First-principles data

free-standing 2H-MoS2 monolayer with an Cr interstitial inside the layer by HSE06 → thermodynamically stable charge state with the Fermi level at mid-gap 0.00 e, most positive thermodynamically stable charge 1 e, most negative thermodynamically stable charge -1 e
free-standing 1T-HfS2 monolayer with an Hf interstitial inside the layer by HSE06 (remark: a further charge may be stable) → thermodynamically stable charge state with the Fermi level at mid-gap 2 e, most positive thermodynamically stable charge 2 e, most negative thermodynamically stable charge 0.00 e
P substitutional at the Se site of freestanding single-layer GaSe by rev-vdW-DF2 → thermodynamically stable charge state with the Fermi level at mid-gap -1 e
an adatom of O on free-standing monolayer arsenene (buckled honeycomb) by dielectric-dependent range-separated hybrid r²SCAN → thermodynamically stable charge state with the Fermi level at mid-gap 0.00 e, only stable charge state q 0.00 e
an adatom of O on free-standing monolayer BiOCl by r²SCAN+rVV10 (remark: a further charge may be stable) → thermodynamically stable charge state with the Fermi level at mid-gap -1 e
O substituting for an inner S atom in freestanding single-layer TiS3 by dielectric-dependent range-separated hybrid r²SCAN → thermodynamically stable charge state with the Fermi level at mid-gap 0.00 e, only stable charge state q 0.00 e
W on N's site in free-standing monolayer h-BN by r²SCAN+rVV10 → thermodynamically stable charge state with the Fermi level at mid-gap 0.00 e
Ta_Mo defect in a free-standing 2H-MoSe2 monolayer by rev-vdW-DF2 → thermodynamically stable charge state with the Fermi level at mid-gap -1 e
Co on W's site beside a vacancy of S in free-standing monolayer 2H-WS2 by dielectric-dependent range-separated hybrid r²SCAN → thermodynamically stable charge state with the Fermi level at mid-gap 0.00 e, most positive thermodynamically stable charge 1 e, most negative thermodynamically stable charge -1 e
Ge_ads on free-standing monolayer puckered GeS by dielectric-dependent range-separated hybrid r²SCAN → thermodynamically stable charge state with the Fermi level at mid-gap 0.00 e, most positive thermodynamically stable charge 2 e, most negative thermodynamically stable charge -2 e
oxygen atom replacing sulfur in a free-standing 1T-ZrS2 monolayer by HSE06 → thermodynamically stable charge state with the Fermi level at mid-gap 0.00 e, only stable charge state q 0.00 e
S adatom on free-standing monolayer phosphorene by r²SCAN+rVV10 → thermodynamically stable charge state with the Fermi level at mid-gap 0.00 e
Sn on Ge's site in free-standing monolayer GeSe (puckered) by dielectric-dependent range-separated hybrid r²SCAN → thermodynamically stable charge state with the Fermi level at mid-gap 0.00 e, only stable charge state q 0.00 e
Al atom adsorbed on the surface of a freestanding 1T-SnSe2 monolayer by rev-vdW-DF2 → thermodynamically stable charge state with the Fermi level at mid-gap 1 e
Se_i within the layer of freestanding monolayer WSe2 (2H phase) under a biaxial tensile strain of 4% by HSE06 → thermodynamically stable charge state with the Fermi level at mid-gap 0.00 e, most positive thermodynamically stable charge 1 e, most negative thermodynamically stable charge 0.00 e
O substitutional at the Se site of freestanding single-layer InSe by rev-vdW-DF2 → thermodynamically stable charge state with the Fermi level at mid-gap 0.00 e